Crystal & Case & Theory & Cleavage energy [J m-2] \\
\hline
3R-molybdenum(IV) telluride & 2D form, N = 3 layers & DFT-LDA & 0.2 \\